- NiIr2 (space group Immm): DFT (r2SCAN) elongation of the Wulff shape 1.067, Wulff shape flatness 1.01, weighted surface energy γ̄ (Wulff shape) 2.54 J/m2, formation energy ΔE_f for a 5 nm crystallite 0.262 eV atom⁻¹, particle sphericity from the Wulff construction 0.92
- CaTa3S6 (space group P63/mcm): DFT (r2SCAN) (remark: with most of the surface rearranged) elongation of the Wulff shape 1, Wulff shape flatness 1.369, percentage of total facet area from the dominant form in the equilibrium morphology 54 %, weighted surface energy γ̄ (Wulff shape) 0.95 J/m2, formation energy ΔE_f for a 5 nm crystallite -1.384 eV atom⁻¹, particle sphericity from the Wulff construction 0.93
- Fe2Co2Al7 (space group C2/m): DFT (r2SCAN) elongation of the Wulff shape 1.158, Wulff shape flatness 1.05, percentage of total facet area from the dominant form in the equilibrium morphology 24 %, weighted surface energy γ̄ (Wulff shape) 1.76 J/m2, formation energy ΔE_f for a 5 nm crystallite -0.116 eV atom⁻¹, particle sphericity from the Wulff construction 0.95
- iridarsenite (iridium diarsenide): DFT (r2SCAN) elongation of the Wulff shape 1.06, Wulff shape flatness 1.17, percentage of total facet area from the dominant form in the equilibrium morphology 25 %, weighted surface energy γ̄ (Wulff shape) 1.459 J/m2, formation energy ΔE_f for a 5 nm crystallite -0.344 eV atom⁻¹, particle sphericity from the Wulff construction 0.91
- BiPd2Te3 (space group P-3m1): r2SCAN+rVV10 (remark: with most of the surface rearranged) elongation of the Wulff shape 1, Wulff shape flatness 1.34, percentage of total facet area from the dominant form in the equilibrium morphology 33 %, weighted surface energy γ̄ (Wulff shape) 0.619 J/m2, formation energy ΔE_f for a 5 nm crystallite -0.210 eV atom⁻¹, particle sphericity from the Wulff construction 0.94
- Bi2Sn3Te2S4 (space group R-3m): r2SCAN+rVV10 elongation of the Wulff shape 1, Wulff shape flatness 2.32, percentage of total facet area from the dominant form in the equilibrium morphology 50 %, weighted surface energy γ̄ (Wulff shape) 0.26 J/m2, formation energy ΔE_f for a 5 nm crystallite -0.316 eV atom⁻¹, particle sphericity from the Wulff construction 0.80
- La3SnSi (space group Cmmm): r2SCAN+rVV10 elongation of the Wulff shape 1.01, Wulff shape flatness 1.029, percentage of total facet area from the dominant form in the equilibrium morphology 25 %, weighted surface energy γ̄ (Wulff shape) 1.05 J/m2, formation energy ΔE_f for a 5 nm crystallite -0.516 eV atom⁻¹, particle sphericity from the Wulff construction 0.96
- Nb4Fe4Si7 (space group I4/mmm): DFT (r2SCAN) elongation of the Wulff shape 1, Wulff shape flatness 1.01, percentage of total facet area from the dominant form in the equilibrium morphology 33.8 %, weighted surface energy γ̄ (Wulff shape) 2.28 J/m2, formation energy ΔE_f for a 5 nm crystallite -0.295 eV atom⁻¹, particle sphericity from the Wulff construction 0.96
- SnGeO4 (space group Cmmm): DFT (r2SCAN) elongation of the Wulff shape 1.17, Wulff shape flatness 1.03, percentage of total facet area from the dominant form in the equilibrium morphology 19 %, weighted surface energy γ̄ (Wulff shape) 1.42 J/m2, formation energy ΔE_f for a 5 nm crystallite -1.675 eV atom⁻¹, particle sphericity from the Wulff construction 0.96
- Ni13Pd2 (space group P-1): DFT (r2SCAN) elongation of the Wulff shape 1.1, Wulff shape flatness 1.04, weighted surface energy γ̄ (Wulff shape) 2.033 J/m2, formation energy ΔE_f for a 5 nm crystallite 0.287 eV atom⁻¹
- CoRh2Se4 (space group C2/m): DFT (r2SCAN) elongation of the Wulff shape 1.19, Wulff shape flatness 1.23, percentage of total facet area from the dominant form in the equilibrium morphology 47 %, weighted surface energy γ̄ (Wulff shape) 0.609 J/m2, formation energy ΔE_f for a 5 nm crystallite -0.341 eV atom⁻¹, particle sphericity from the Wulff construction 0.86
- niobium tetratelluride (space group P4/mcc): r2SCAN+rVV10 elongation of the Wulff shape 1.57, Wulff shape flatness 1, percentage of total facet area from the dominant form in the equilibrium morphology 36 %, weighted surface energy γ̄ (Wulff shape) 0.33 J/m2, formation energy ΔE_f for a 5 nm crystallite -0.288 eV atom⁻¹, particle sphericity from the Wulff construction 0.93
- Sc2CuSi2 (space group C2/m): DFT (r2SCAN) elongation of the Wulff shape 1.1, Wulff shape flatness 1.13, percentage of total facet area from the dominant form in the equilibrium morphology 18 %, weighted surface energy γ̄ (Wulff shape) 1.50 J/m2, formation energy ΔE_f for a 5 nm crystallite -0.548 eV atom⁻¹, particle sphericity from the Wulff construction 0.95
- alpha-Sn (space group Fd-3m): r2SCAN+rVV10 (remark: with most of the surface rearranged) elongation of the Wulff shape 1, Wulff shape flatness 1, weighted surface energy γ̄ (Wulff shape) 0.78 J/m2, formation energy ΔE_f for a 5 nm crystallite 0.209 eV atom⁻¹, particle sphericity from the Wulff construction 0.98, {001} Wulff area fraction 11.4 %; vs observed: Sn (I41/amd): mean surface energy = 0.673 J/m² (at melting point, in vacuum, zero creep)
- Hf6AlN (space group R-3): DFT (r2SCAN) elongation of the Wulff shape 1, Wulff shape flatness 1.05, percentage of total facet area from the dominant form in the equilibrium morphology 42 %, weighted surface energy γ̄ (Wulff shape) 1.919 J/m2, formation energy ΔE_f for a 5 nm crystallite -0.270 eV atom⁻¹, particle sphericity from the Wulff construction 0.94
- BaPt5Si12 (space group C2/m): DFT (r2SCAN) elongation of the Wulff shape 1.03, Wulff shape flatness 1.13, percentage of total facet area from the dominant form in the equilibrium morphology 15 %, weighted surface energy γ̄ (Wulff shape) 1.14 J/m2, formation energy ΔE_f for a 5 nm crystallite -0.356 eV atom⁻¹, particle sphericity from the Wulff construction 0.95